Within PBE, MoGeSi (No. 65) (+1.2% uniaxial strain along [001]) is found to have a cell parameter a of 4.635 angstrom, a b-axis lattice constant of 8.058 angstrom, a unit-cell parameter c of 4.692 angstrom, a density ρ of 7.455 g cm⁻³, a ⟨d$_{NN}$⟩ of 2.639 angstrom and a distance from silicon to the closest atom in its first coordination shell of 2.588 angstrom.